Simulation summary

Within hybrid DFT (HSE06), monoclinic (P21/c) ZrO2 with La on 9.38% of the cation sites and V on 9.38% of the cation sites (stress-free, one quasi-random Zr26La3V3O64 cell) (remark: not checked against measurements) is found to have a shortest cell edge in the pseudocubic setting of 5.172 Å, an intermediate pseudocubic lattice parameter of 5.194 Å and a longest cell edge in the pseudocubic setting of 5.422 Å. P42/nmc tetragonal ZrO$_{2}$ containing 3.12% gallium and 3.12% vanadium on the metal sites (cell and ions relaxed to zero stress, single Zr$_{30}$GaVO$_{64}$ SQS cell) was studied in DFT (LDA) (remark: not checked against measurements), where its shortest cell edge in the pseudocubic setting equals 5.023 Å, its intermediate pseudocubic lattice parameter equals 5.038 Å and its longest cell edge in the pseudocubic setting equals 5.099 Å. Al-doped, O-deficient tetragonal ZrO$_{2}$ (P42/nmc) with Al on 12.5% of cation sites and compensating vacancies on 3.12% of O sites (lattice-matched to the polar phase's (111) plane under -2% biaxial strain, own minimum-energy orientation, cation disorder from a single Zr$_{28}$Al$_{4}$O$_{62}$ SQS) was studied in r²SCAN+rVV10 (remark: not checked against measurements; the tetragonal cell is distorted, and is tetragonal only on average), where its shortest cell edge in the pseudocubic setting equals 5.037 Å, its intermediate pseudocubic lattice parameter equals 5.074 Å and its longest cell edge in the pseudocubic setting equals 5.147 Å. Within DFT (LDA), monoclinic Hf$_{0.5}$Zr$_{0.5}$O$_{2}$, space group P21/c, with Ga on 9.38% and P on 9.38% of cation sites (cell and ions relaxed to zero stress, single Hf$_{13}$Zr$_{13}$Ga$_{3}$P$_{3}$O$_{64}$ SQS cell) (remark: not checked against measurements) is found to have a shortest cell edge in the pseudocubic setting of 5.051 Å, an intermediate pseudocubic lattice parameter of 5.135 Å and a longest cell edge in the pseudocubic setting of 5.293 Å. Within r²SCAN+rVV10, antipolar orthorhombic (Pbca) ZrO2 with Ge on 3.12% of the cation sites and Ce on 3.12% of the cation sites (stress-free, one quasi-random Zr30GeCeO64 cell) (remark: not checked against measurements) is found to have a shortest cell edge in the pseudocubic setting of 5.041 Å, an intermediate pseudocubic lattice parameter of 5.088 Å and a longest cell edge in the pseudocubic setting of 5.255 Å. antipolar orthorhombic Hf$_{0.5}$Zr$_{0.5}$O$_{2}$ (space group Pbca) in which aluminum substitutes for 3.12% of the cations and hydrogen for 1.56% of the anions (cell and ions relaxed to zero stress, single Zr$_{16}$Hf$_{15}$AlO$_{63}$H SQS cell) was studied in DFT-PBEsol (remark: not checked against measurements), where its shortest cell edge in the pseudocubic setting equals 4.998 Å, its intermediate pseudocubic lattice parameter equals 5.043 Å and its longest cell edge in the pseudocubic setting equals 5.218 Å. Eu-doped, O-deficient tetragonal ZrO$_{2}$ (P42/nmc) with Eu on 12.5% of cation sites and compensating vacancies on 3.12% of O sites (cell and ions relaxed to zero stress, single Zr$_{28}$Eu$_{4}$O$_{62}$ SQS cell) was studied in DFT-PBEsol (remark: not checked against measurements), where its shortest cell edge in the pseudocubic setting equals 5.128 Å, its intermediate pseudocubic lattice parameter equals 5.130 Å and its longest cell edge in the pseudocubic setting equals 5.155 Å. P42/nmc tetragonal ZrO$_{2}$ containing 3.12% lanthanum and 3.12% vanadium on the metal sites (cell and ions relaxed to zero stress, single Zr$_{30}$LaVO$_{64}$ SQS cell) was studied in DFT-PBEsol (remark: not checked against measurements), where its shortest cell edge in the pseudocubic setting equals 5.085 Å, its intermediate pseudocubic lattice parameter equals 5.094 Å and its longest cell edge in the pseudocubic setting equals 5.193 Å. Within r²SCAN+rVV10, P21/c monoclinic ZrO$_{2}$ with cation-site La (6.25%) and anion-site Cl (3.12%) (cell and ions relaxed to zero stress, single Zr$_{30}$La$_{2}$O$_{62}$Cl$_{2}$ SQS cell) (remark: not checked against measurements) is found to have a shortest cell edge in the pseudocubic setting of 5.172 Å, an intermediate pseudocubic lattice parameter of 5.286 Å and a longest cell edge in the pseudocubic setting of 5.320 Å.